Calculated properties

## Pt4CuAl3 [Fmmm], (100) surface, 5.9 Å film
PET-OMAD-S (machine-learned potential) results
surface energy: 1.77 J/m²